Relaxed structures from a DFT study of interstitial H near the interface of Al2O3 on Ge(001)

They can include metastable forms and reference structures, such as a clean host or a free molecule. Learned potentials proposed many of the starting structures, and made any amorphous part.

A periodic cell (Al52Ge96H5O90, net moment 1 μB), relaxed in r2SCAN:
243
Lattice="11.3521 0 0 0 11.3521 0 0.9681 0.4424 29.8057" pbc="T T T"
O 8.519 8.746 0.067
Ge 5.021 10.576 0.405
Ge 2.051 1.958 0.491
Ge 4.401 4.227 0.462
Ge 7.484 1.426 0.681
Ge 10.587 4.873 0.731
Ge 1.069 6.536 0.802
Ge 7.462 7.435 0.816
Ge 9.874 9.706 0.862
Ge 3.343 0.319 1.868
Ge 0.287 3.018 1.907
Ge 5.991 2.963 1.914
Ge 3.075 5.731 1.949
Ge 5.829 8.796 1.955
Ge 8.837 5.84 2.104
Ge 0.236 8.468 2.072
Ge 8.8 0.076 2.186
Ge 1.754 10.123 3.198
Ge 4.461 7.257 3.309
Ge 10.253 1.601 3.412
Ge 7.375 4.38 3.399
Ge 4.625 1.616 3.457
Ge 1.746 4.302 3.451
Ge 7.345 10.002 3.498
Ge 10.178 7.227 3.614
Ge 0.368 0.154 4.745
Ge 5.947 5.866 4.749
Ge 5.924 0.088 4.834
Ge 3.048 8.655 4.751
Ge 8.635 2.803 4.907
Ge 3.163 2.956 4.903
Ge 0.278 5.713 4.88
Ge 8.771 8.658 4.973
Ge 10.15 4.301 6.2
Ge 4.551 4.475 6.231
Ge 1.669 7.219 6.224
Ge 4.482 10.024 6.196
Ge 10.292 10.106 6.226
Ge 1.73 1.528 6.276
Ge 7.342 7.203 6.295
Ge 7.074 1.231 6.626
H 6.161 0.324 7.646
Ge 0.274 2.978 7.654
Ge 5.918 3.084 7.714
Ge 8.823 5.782 7.657
Ge 3.119 5.851 7.663
Ge 0.286 8.645 7.665
Ge 5.934 8.67 7.668
Ge 3.15 11.463 7.68
Ge 8.924 11.458 7.735
Ge 4.547 1.569 9.102
Ge 10.271 1.575 9.126
Ge 1.702 4.4 9.077
Ge 7.413 4.413 9.102
Ge 10.206 7.224 9.098
Ge 4.539 7.253 9.084
Ge 1.709 10.066 9.068
Ge 7.398 10.064 9.092
Ge 6.006 0.168 10.531
Ge 3.069 2.937 10.522
Ge 8.801 2.964 10.528
Ge 5.984 5.841 10.477
Ge 11.647 5.818 10.527
Ge 8.775 8.628 10.541
Ge 3.102 8.653 10.496
Ge 11.685 11.494 10.512
Ge 4.554 4.395 11.811
Ge 10.25 4.347 11.935
Ge 4.514 10.088 11.867
Ge 10.229 10.105 11.872
Ge 1.683 1.525 12.016
Ge 7.432 1.56 12.007
Ge 7.347 7.211 11.97
Ge 1.7 7.273 11.957
Ge 5.935 3.046 13.307
Ge 3.175 5.782 13.253
Ge 8.832 5.776 13.328
Ge 5.868 8.677 13.311
Ge 11.624 8.768 13.349
Ge 3.143 11.438 13.401
Ge 8.952 11.513 13.412
Ge 11.546 2.872 13.462
Ge 1.801 4.318 14.636
Ge 7.355 10.096 14.603
Ge 4.655 1.496 14.727
Ge 4.471 7.213 14.749
Ge 10.196 7.308 14.682
Ge 7.457 4.324 14.768
Ge 1.641 10.155 14.909
Ge 10.124 1.628 15.136
Ge 11.765 5.883 15.832
Ge 6.445 0.487 15.99
Ge 6.265 6.063 15.986
Ge 8.561 8.582 16.028
Ge 3.111 2.799 16.1
Ge 2.772 8.362 16.161
Ge 7.908 2.477 16.389
Ge 0.572 0.447 16.573
O 7.469 7.243 16.669
O 1.494 7.062 16.829
H 11.041 5.191 17
O 1.771 1.914 17.087
O 6.376 3.14 17.376
O 9.104 9.505 17.379
H 5.928 11.514 17.378
O 3.577 9.132 17.47
O 3.586 3.553 17.643
O 5.777 5.852 17.715
O 8.702 2.322 18.061
O 11.712 11.003 18.087
O 6.475 9.154 18.19
Al 5.245 4.229 18.396
Al 6.598 7.351 18.545
Al 1.841 3.149 18.571
Al 0.993 6.757 18.593
Al 4.783 9.178 18.688
O 1.689 5.088 18.808
Al 7.048 2.413 18.989
O 11.409 3.059 18.978
Al 8.351 9.372 18.987
O 5.773 1.28 19.22
O 1.272 8.327 19.192
O 10.751 6.205 19.329
O 8.14 7.576 19.385
Al 11.698 9.781 19.387
Al 9.867 2.217 19.538
O 5.057 7.678 19.573
O 6.605 3.959 19.724
O 4.364 4.776 19.827
O 10.062 9.163 19.833
O 4.455 10.397 19.924
Al 11.197 4.577 20.035
O 7.704 10.656 20.042
O 2.492 3.007 20.222
Al 6.02 11.294 20.218
Al 2.708 4.924 20.335
Al 9.786 7.434 20.326
O 8.104 1.888 20.354
O 10.26 0.692 20.551
O 9.768 3.735 20.684
O 1.356 10.699 20.694
Al 5.624 4.424 21.136
O 2.956 6.574 21.083
Al 3.094 10.477 21.087
O 1.059 4.965 21.283
Al 4.527 7.496 21.266
Al 8.539 11.66 21.354
Al 8.411 3.115 21.617
Al 11.614 0.441 21.653
O 5.654 6.123 21.696
O 11.168 7.379 21.716
O 8.776 6.968 21.81
Al 2.722 2.387 21.871
Al 1.397 6.615 21.927
O 3.45 0.652 22.014
O 3.51 8.989 21.998
O 6.269 11.527 21.991
O 4.569 3.294 22.06
O 6.246 8.511 22.103
O 0.963 1.896 22.32
O 7.261 4.208 22.338
Al 7.073 6.976 22.279
O 8.819 1.664 22.579
O 8.5 10.332 22.676
Al 4.909 0.601 23.061
Al 10.036 7.097 23.052
Al 6.761 9.862 23.113
O 11.267 10.886 23.153
O 2.575 3.249 23.494
O 1.719 6.704 23.589
Al 4.296 3.457 23.811
Al 3.849 9.065 23.754
O 7.398 6.436 23.948
O 5.11 10.374 23.861
Al 9.758 10.244 23.976
Al 0.897 2.689 24.052
Al 7.113 4.58 24.099
O 10.383 5.778 24.224
O 10 8.448 24.174
O 4.829 1.826 24.314
Al 8.864 1.829 24.293
O 10.292 2.889 24.432
O 4.44 7.593 24.368
O 5.306 4.77 24.519
O 7.372 2.757 24.576
O 2.583 10.01 24.633
Al 1.044 10.91 24.558
Al 12.131 5.918 24.722
O 7.139 9.114 24.834
O 9.021 11.561 25
O 1.317 1.229 25.054
O 0.874 4.233 25.18
Al 9.934 4.398 25.393
Al 4.903 6.34 25.427
Al 7.648 7.462 25.369
O 11.209 10.062 25.579
O 8.155 4.711 25.675
Al 10.721 8.249 25.938
Al 5.171 1.465 26.056
O 12.018 6.97 26.14
O 6.576 11.727 26.185
Al 7.3 3.24 26.335
Al 6.422 9.968 26.273
O 9.049 7.631 26.407
Al 3.242 10.135 26.359
O 3.722 0.566 26.452
O 6.341 6.88 26.46
O 2.767 3.087 26.646
O 3.771 5.873 26.704
Al 8.391 11.672 26.741
Al 2.127 1.432 26.768
O 5.649 2.98 26.819
O 8.507 2.143 26.921
O 4.878 9.588 26.95
Al 0.915 3.832 26.957
O 10.452 4.052 27.049
O 2.757 8.496 26.959
O 1.691 10.957 27.219
Al 2.146 6.822 27.266
O 7.916 9.953 27.326
Al 11.263 10.566 27.434
O 11.936 2.161 27.489
Al 3.478 4.337 27.595
O 9.983 11.737 27.582
O 10.716 8.898 27.654
Al 10.141 2.272 27.767
O 1.785 5.077 27.863
Al 8.985 8.658 27.945
Al 6.398 6.817 28.267
Al 3.886 8.605 28.428
O 6.24 5.178 28.852
O 8.005 7.444 28.888
H 5.552 10.541 28.852
O 2.616 1.35 28.954
O 2.552 7.318 28.969
Al 2.137 11.027 28.988
O 5.254 7.782 29.063
H 10.978 5.059 29.158
O 3.969 3.76 29.343
O 11.774 10.785 29.3
O 9.615 2.6 29.433
O 3.306 9.914 29.449
O 7.326 0.749 29.66

A periodic cell (Al52Ge96H5O90, net moment 1 μB), relaxed in r2SCAN:
243
Lattice="11.3521 0 0 0 11.3521 0 0.9681 0.4424 29.8057" pbc="T T T"
O 8.52 8.743 0.067
Ge 5.018 10.575 0.392
Ge 2.068 1.959 0.495
Ge 4.401 4.218 0.455
Ge 7.471 1.421 0.661
Ge 10.588 4.877 0.709
Ge 1.07 6.534 0.793
Ge 7.458 7.441 0.818
Ge 9.875 9.703 0.86
Ge 3.349 0.315 1.861
Ge 5.977 2.936 1.901
Ge 0.293 3.024 1.878
Ge 3.075 5.717 1.919
Ge 5.823 8.797 1.947
Ge 8.845 5.85 2.085
Ge 0.235 8.465 2.057
Ge 8.757 0.058 2.16
Ge 1.751 10.119 3.189
Ge 10.266 1.557 3.342
Ge 4.466 7.229 3.283
Ge 1.754 4.295 3.436
Ge 7.339 4.409 3.357
Ge 4.632 1.59 3.473
Ge 7.323 9.998 3.519
Ge 10.183 7.226 3.608
Ge 0.329 0.128 4.724
Ge 3.062 8.635 4.697
Ge 8.799 2.969 4.759
Ge 0.312 5.735 4.848
Ge 5.931 5.856 4.761
Ge 5.972 0.13 4.89
Ge 3.165 2.941 4.88
Ge 8.761 8.648 4.953
Ge 1.675 1.537 6.22
Ge 4.549 4.437 6.239
Ge 10.213 4.358 6.242
Ge 1.691 7.234 6.218
Ge 4.518 9.979 6.159
Ge 10.244 10.107 6.232
Ge 7.424 1.555 6.255
Ge 7.341 7.204 6.297
Ge 2.935 11.249 7.482
Ge 6.043 3.058 7.63
Ge 0.247 8.623 7.644
Ge 8.843 0.158 7.679
Ge 0.271 2.954 7.671
Ge 3.126 5.839 7.653
Ge 8.822 5.801 7.664
Ge 5.927 8.655 7.677
H 3.961 0.788 8.402
Ge 10.233 1.563 9.123
Ge 1.703 4.408 9.07
Ge 7.441 4.409 9.105
Ge 4.531 7.237 9.091
Ge 10.205 7.225 9.115
Ge 1.643 9.998 9.102
Ge 7.387 10.084 9.076
Ge 4.874 1.877 9.41
Ge 8.813 2.969 10.543
Ge 5.988 5.831 10.464
Ge 11.648 5.814 10.533
Ge 3.103 8.637 10.496
Ge 8.772 8.648 10.52
Ge 11.665 11.494 10.5
Ge 3.061 2.991 10.565
Ge 6.081 11.505 10.616
Ge 4.561 4.429 11.851
Ge 4.5 10.09 11.875
Ge 10.219 10.116 11.886
Ge 1.678 1.514 12.02
Ge 10.257 4.352 11.957
Ge 7.344 7.221 11.955
Ge 1.697 7.274 11.976
Ge 7.485 1.572 12.071
Ge 5.936 3.049 13.313
Ge 3.173 5.808 13.285
Ge 8.821 5.783 13.321
Ge 5.863 8.674 13.302
Ge 11.617 8.767 13.345
Ge 3.133 11.43 13.402
Ge 11.546 2.865 13.47
Ge 8.984 11.513 13.459
Ge 1.798 4.318 14.645
Ge 7.35 10.093 14.606
Ge 4.649 1.495 14.725
Ge 10.187 7.308 14.682
Ge 7.455 4.327 14.783
Ge 4.472 7.235 14.779
Ge 1.629 10.153 14.921
Ge 10.134 1.638 15.186
Ge 11.75 5.878 15.834
Ge 6.44 0.49 15.986
Ge 6.256 6.06 15.988
Ge 8.55 8.575 16.027
Ge 3.107 2.793 16.102
Ge 2.759 8.365 16.169
Ge 7.925 2.47 16.381
Ge 0.569 0.439 16.577
O 7.469 7.232 16.676
O 1.477 7.056 16.833
H 11.022 5.193 17.003
O 1.775 1.904 17.093
O 6.373 3.136 17.376
O 9.097 9.5 17.377
H 5.911 11.508 17.368
O 3.555 9.137 17.485
O 3.582 3.551 17.643
O 5.77 5.848 17.717
O 8.699 2.319 18.066
O 11.714 10.99 18.09
O 6.467 9.149 18.187
Al 5.244 4.223 18.394
Al 6.593 7.345 18.542
Al 1.837 3.141 18.571
Al 0.984 6.749 18.593
Al 4.776 9.174 18.687
O 1.68 5.079 18.811
Al 7.044 2.41 18.984
O 11.406 3.049 18.98
Al 8.345 9.367 18.985
O 5.768 1.279 19.222
O 1.266 8.313 19.206
O 10.742 6.197 19.331
O 8.132 7.573 19.388
Al 11.695 9.77 19.388
Al 9.862 2.211 19.537
O 5.053 7.674 19.573
O 6.605 3.955 19.727
O 4.36 4.769 19.826
O 10.057 9.157 19.833
O 4.452 10.392 19.926
Al 11.194 4.569 20.034
O 7.698 10.65 20.043
O 2.488 3.001 20.223
Al 6.016 11.291 20.217
Al 2.704 4.917 20.335
Al 9.778 7.428 20.325
O 8.097 1.881 20.353
O 10.254 0.686 20.551
O 9.764 3.728 20.685
O 1.352 10.691 20.697
Al 5.619 4.418 21.134
O 2.953 6.565 21.085
Al 3.09 10.47 21.085
O 1.054 4.959 21.285
Al 4.521 7.489 21.263
Al 8.536 11.656 21.35
Al 8.404 3.11 21.612
Al 11.61 0.434 21.651
O 5.648 6.117 21.697
O 11.162 7.375 21.718
O 8.77 6.963 21.812
Al 2.718 2.381 21.87
Al 1.392 6.611 21.924
O 3.444 0.645 22.016
O 3.506 8.983 21.997
O 6.262 11.518 21.992
O 4.565 3.288 22.059
O 6.24 8.505 22.107
O 0.958 1.889 22.32
O 7.257 4.203 22.341
Al 7.068 6.97 22.279
O 8.812 1.66 22.578
O 8.495 10.328 22.675
Al 4.903 0.595 23.062
Al 10.031 7.094 23.051
Al 6.755 9.86 23.109
O 11.26 10.881 23.152
O 2.571 3.243 23.493
O 1.714 6.703 23.587
Al 4.292 3.452 23.808
Al 3.846 9.059 23.752
O 7.391 6.431 23.95
O 5.104 10.37 23.866
Al 0.892 2.684 24.046
Al 9.75 10.24 23.974
Al 7.109 4.575 24.1
O 10.377 5.775 24.225
O 9.994 8.445 24.176
O 4.825 1.823 24.313
Al 8.858 1.824 24.29
O 10.287 2.884 24.433
O 4.437 7.59 24.372
O 5.302 4.764 24.52
O 7.367 2.752 24.581
O 2.579 10.006 24.631
Al 1.039 10.902 24.553
Al 12.125 5.913 24.718
O 7.136 9.112 24.835
O 1.311 1.222 25.049
O 9.017 11.557 25.002
O 0.869 4.229 25.177
Al 9.93 4.393 25.392
Al 4.903 6.335 25.424
Al 7.645 7.459 25.368
O 11.209 10.058 25.58
O 8.152 4.706 25.676
Al 10.718 8.245 25.938
Al 5.167 1.463 26.055
O 12.014 6.965 26.139
O 6.571 11.724 26.187
Al 7.296 3.236 26.337
Al 6.418 9.965 26.271
O 3.719 0.562 26.45
O 9.046 7.627 26.409
Al 3.24 10.131 26.355
O 6.339 6.876 26.462
O 2.763 3.079 26.638
O 3.771 5.867 26.701
Al 8.386 11.67 26.743
Al 2.121 1.425 26.753
O 5.642 2.979 26.82
O 8.501 2.14 26.93
Al 0.913 3.826 26.952
O 10.451 4.045 27.048
O 2.757 8.491 26.951
O 4.876 9.586 26.956
O 1.691 10.954 27.22
Al 2.146 6.816 27.258
O 7.911 9.95 27.327
Al 11.261 10.563 27.432
O 11.937 2.155 27.488
Al 3.478 4.328 27.585
O 9.98 11.734 27.581
O 10.714 8.896 27.654
Al 10.14 2.268 27.765
O 1.785 5.07 27.858
Al 8.983 8.655 27.943
Al 6.398 6.811 28.267
Al 3.883 8.6 28.422
H 5.541 10.526 28.847
O 6.257 5.172 28.858
O 8.002 7.445 28.892
O 2.619 1.347 28.969
O 2.545 7.316 28.96
Al 2.137 11.027 28.987
H 10.968 5.058 29.141
O 5.246 7.769 29.063
O 3.97 3.758 29.331
O 11.772 10.789 29.3
O 9.619 2.6 29.433
O 3.298 9.905 29.448
O 7.31 0.756 29.627

A periodic cell (Al52Ge96H5O90, charge +1), relaxed in r2SCAN:
243
Lattice="11.3521 0 0 0 11.3521 0 0.9681 0.4424 29.8057" pbc="T T T"
O 8.518 8.754 0.082
Ge 5.011 10.572 0.394
Ge 2.061 1.963 0.507
Ge 4.396 4.235 0.466
Ge 7.465 1.429 0.657
Ge 10.586 4.885 0.7
Ge 1.064 6.549 0.787
Ge 7.458 7.449 0.818
Ge 9.875 9.716 0.859
Ge 3.353 0.323 1.869
Ge 5.975 2.945 1.9
Ge 0.295 3.046 1.891
Ge 3.081 5.768 1.917
Ge 5.827 8.806 1.959
Ge 8.848 5.859 2.083
Ge 0.234 8.477 2.055
Ge 8.747 0.066 2.159
Ge 1.764 10.121 3.187
Ge 10.249 1.572 3.338
Ge 4.464 7.267 3.318
Ge 1.752 4.343 3.426
Ge 7.335 4.42 3.352
Ge 4.644 1.588 3.475
Ge 7.327 10.007 3.529
Ge 10.184 7.242 3.606
Ge 0.299 0.101 4.703
Ge 3.209 3.009 4.845
Ge 8.793 2.989 4.767
Ge 5.937 5.867 4.768
Ge 3.068 8.682 4.753
Ge 5.994 0.148 4.905
Ge 0.311 5.762 4.858
Ge 8.767 8.652 4.962
Ge 1.501 1.765 6.029
Ge 10.18 4.406 6.238
Ge 1.701 7.241 6.236
Ge 4.566 10.01 6.212
Ge 7.431 1.572 6.27
Ge 4.575 4.449 6.266
Ge 7.349 7.203 6.299
Ge 10.244 10.105 6.258
H 2.34 0.844 7.119
Ge 8.84 0.158 7.694
Ge 6 3 7.663
Ge 11.568 3.026 7.691
Ge 3.136 5.844 7.67
Ge 8.794 5.803 7.683
Ge 0.277 8.636 7.661
Ge 5.96 8.638 7.693
Ge 3.38 11.224 7.949
Ge 10.243 1.551 9.128
Ge 1.721 4.401 9.088
Ge 7.421 4.375 9.111
Ge 4.547 7.232 9.109
Ge 10.214 7.218 9.118
Ge 7.401 10.069 9.1
Ge 4.639 1.583 9.169
Ge 1.677 9.982 9.155
Ge 3.091 2.934 10.525
Ge 8.819 2.958 10.546
Ge 6 5.817 10.475
Ge 11.658 5.806 10.545
Ge 3.118 8.6 10.547
Ge 8.795 8.641 10.539
Ge 11.683 11.495 10.518
Ge 6.053 11.502 10.585
Ge 4.57 4.389 11.829
Ge 4.522 10.073 11.89
Ge 10.234 10.108 11.895
Ge 1.699 1.515 12.022
Ge 7.467 1.562 12.047
Ge 10.263 4.342 11.958
Ge 1.7 7.243 12.004
Ge 7.358 7.209 11.964
Ge 5.941 3.035 13.318
Ge 3.186 5.761 13.275
Ge 8.837 5.776 13.33
Ge 5.88 8.662 13.317
Ge 11.629 8.759 13.361
Ge 3.151 11.423 13.408
Ge 8.971 11.508 13.44
Ge 11.561 2.86 13.466
Ge 7.367 10.084 14.613
Ge 4.662 1.484 14.737
Ge 1.81 4.3 14.652
Ge 10.201 7.3 14.694
Ge 7.455 4.325 14.777
Ge 4.478 7.205 14.765
Ge 1.641 10.149 14.926
Ge 10.133 1.633 15.167
Ge 11.771 5.871 15.838
Ge 6.459 0.483 15.994
Ge 6.267 6.058 15.993
Ge 8.566 8.57 16.038
Ge 3.117 2.781 16.111
Ge 2.772 8.354 16.161
Ge 7.915 2.482 16.384
Ge 0.571 0.441 16.575
O 7.477 7.231 16.672
O 1.497 7.051 16.828
H 11.041 5.179 17.001
O 1.775 1.903 17.09
O 6.372 3.137 17.37
O 9.105 9.504 17.381
H 5.956 11.534 17.395
O 3.583 9.132 17.46
O 3.586 3.547 17.645
O 5.777 5.848 17.718
O 8.699 2.324 18.055
O 11.71 10.994 18.084
O 6.473 9.148 18.186
Al 5.243 4.226 18.398
Al 1.836 3.144 18.575
Al 0.994 6.753 18.598
Al 6.595 7.347 18.553
Al 4.781 9.175 18.686
O 1.685 5.081 18.808
Al 7.044 2.407 18.983
O 11.405 3.053 18.976
Al 8.351 9.367 18.991
O 5.775 1.265 19.204
O 1.275 8.325 19.187
O 10.75 6.204 19.329
O 8.137 7.573 19.389
Al 11.697 9.774 19.387
Al 9.863 2.214 19.537
O 5.054 7.675 19.573
O 6.599 3.949 19.726
O 4.36 4.775 19.826
O 10.061 9.158 19.835
O 4.45 10.393 19.922
Al 11.194 4.574 20.034
O 7.699 10.65 20.045
O 2.489 3.002 20.223
Al 6.016 11.288 20.219
O 8.1 1.883 20.347
Al 2.704 4.918 20.337
Al 9.783 7.429 20.329
O 10.254 0.689 20.548
O 9.761 3.733 20.679
O 1.351 10.695 20.694
Al 5.618 4.421 21.137
O 2.95 6.57 21.083
Al 3.089 10.473 21.084
O 1.055 4.959 21.284
Al 4.52 7.492 21.264
Al 8.537 11.658 21.35
Al 11.608 0.436 21.65
Al 8.402 3.115 21.608
O 5.649 6.121 21.697
O 11.164 7.374 21.72
O 8.77 6.967 21.815
Al 2.714 2.383 21.871
Al 1.393 6.609 21.93
O 3.441 0.648 22.017
O 3.506 8.986 21.997
O 6.256 11.522 21.991
O 4.56 3.293 22.059
O 6.237 8.509 22.109
O 0.954 1.892 22.319
O 7.254 4.203 22.341
Al 7.067 6.975 22.282
O 8.81 1.665 22.574
O 8.491 10.333 22.678
Al 4.899 0.6 23.063
Al 10.031 7.097 23.055
Al 6.752 9.865 23.111
O 11.256 10.882 23.151
O 2.566 3.246 23.494
O 1.717 6.7 23.593
Al 4.287 3.458 23.807
Al 3.845 9.063 23.751
O 5.103 10.375 23.871
Al 0.886 2.688 24.044
O 7.387 6.434 23.953
Al 9.745 10.244 23.975
Al 7.107 4.577 24.101
O 10.376 5.779 24.232
O 9.992 8.448 24.18
O 4.821 1.829 24.315
Al 8.855 1.828 24.286
O 10.283 2.888 24.437
O 4.436 7.598 24.38
O 5.3 4.768 24.521
Al 1.036 10.902 24.547
O 7.365 2.753 24.587
O 2.577 10.008 24.632
Al 12.124 5.914 24.723
O 7.133 9.117 24.839
O 1.306 1.223 25.045
O 9.014 11.564 25.005
O 0.868 4.23 25.183
Al 9.928 4.397 25.398
Al 4.903 6.338 25.425
Al 7.642 7.464 25.37
O 11.209 10.061 25.583
O 8.149 4.71 25.681
Al 10.718 8.247 25.939
Al 5.161 1.472 26.055
O 12.015 6.967 26.145
O 6.566 11.733 26.192
Al 7.291 3.241 26.342
Al 6.413 9.973 26.271
O 9.043 7.631 26.412
Al 3.24 10.134 26.353
O 3.715 0.566 26.451
O 6.337 6.884 26.469
O 2.763 3.078 26.643
Al 2.114 1.426 26.736
O 3.775 5.869 26.708
Al 8.382 11.679 26.743
O 5.632 2.99 26.828
O 8.49 2.147 26.95
Al 0.916 3.828 26.957
O 2.762 8.495 26.953
O 4.876 9.597 26.974
O 10.451 4.047 27.056
O 1.69 10.958 27.224
Al 2.15 6.817 27.256
O 7.905 9.958 27.332
Al 11.257 10.569 27.426
O 11.938 2.155 27.49
Al 3.487 4.324 27.584
O 9.977 11.74 27.584
O 10.709 8.903 27.66
Al 10.139 2.271 27.766
O 1.792 5.069 27.867
Al 8.976 8.661 27.935
Al 6.391 6.821 28.271
Al 3.886 8.612 28.423
H 5.533 10.527 28.847
O 6.252 5.182 28.871
O 7.998 7.456 28.899
O 2.616 1.349 28.992
O 2.542 7.326 28.959
Al 2.135 11.03 28.986
H 10.964 5.05 29.137
O 5.243 7.777 29.08
O 11.769 10.798 29.303
O 9.626 2.6 29.444
O 3.965 3.763 29.36
O 3.294 9.909 29.464
O 7.299 0.759 29.642
